{"formula": "TiRu4NiAl2", "sg": "R-3m", "xc": "HISS", "density of states within about 0.4 eV of the Fermi level [states/eV per atom]": 0.370}
{"formula": "Ti₃Pd₄", "sg": "I4/mmm", "xc": "r2SCAN+SOC", "remark": "doubtful: it includes the strain energy of another functional's geometry", "energy of formation [eV/atom]": -0.6}
{"formula": "MoCo2", "sg": "Cmcm", "case": "(001) surface, 4.1 Å film", "xc": "PBEsol+SOC", "density of states within about 0.2 eV of the Fermi level [states/eV per atom]": 1.276, "largest spin moment on one atom [μB]": 0.851, "largest orbital moment on one atom, in size [μB]": 0.047}
{"formula": "SrMg₂Sn₂", "sg": "P4/nmm", "case": "neutral antisite Sn on the Mg sublattice (5-fold site), 30-atom supercell", "xc": "r2SCAN", "mean outward shift of the defect site's first shell of neighbours [Å]": 0.076, "largest shift of a host atom [Å]": 0.092}
{"formula": "Ag₂GeTe₃", "sg": "Cc", "case": "(010) slab, 13.3-Å-thick slab", "xc": "PBEsol", "ionization energy [eV]": 5.0}
{"formula": "AgBr₃", "sg": "R3̄m", "case": "(112̄0) slab, 4.2-Å-thick slab", "xc": "r2SCAN", "ionization energy [eV]": 6.5}
{"formula": "Co₄Pt₃Ni", "sg": "Immm", "case": "(010) slab, 7.5-Å-thick slab", "xc": "PBEsol", "mean distance to the nearest neighbour [Å]": 2.474, "distance between the film's outermost nuclei [Å]": 5.681, "shortest distance between two atoms [Å]": 2.393}
{"formula": "Co₅CuAl₆", "sg": "Cmmm", "xc": "HSE06", "net moment [μB/atom]": 0.3}